- RhAlI6 (#5): rVV10 lowest ω_opt(Γ) (< 0 if imaginary) 51.14 cm-1
- Cs2Au2Zn2Te3Se (#8): PBEsol average ε∞ 6.800, mean long-wavelength refractive index 2.608